DFT results

Sc3InO2 [Pmmn] by r²SCAN -> a 3.511 Å, lattice constant b 10.64 Å, cell length c 5.778 Å
211 MAX phase Nb2AlC, point defect Ag_{Al}, 1 in 8 by r²SCAN -> a 3.111 Å, cell length c 14.02 Å, average of the 12 shortest interatomic distances from the doping site 3.014 Å, atomic volume change ΔΩ/Ω0 0.859 %